{"formula": "a-InGaZnO4 (cooling rate 270 K/ps)", "case": "Ga atom (bonded to 5 O; 2.45 Å from the defect) at interstitial H (charge -1; as a hydroxyl; nearest metals Zn at 2.4 Å, Ga at 2.4 Å, Ga at 2.5 Å, In at 2.7 Å and Zn at 2.7 Å)", "xc": "LAK on r2SCAN geometries", "remark": "such values missed their lab check; a learned potential made the glass; the structure isn't a minimum in HSE06; it may ionize in a larger cell; metals trap two of the electrons, and in HSE06 such forms are almost never as stable as charge +1", "quadrupole coupling C_Q of ⁷¹Ga [MHz]": 2.9}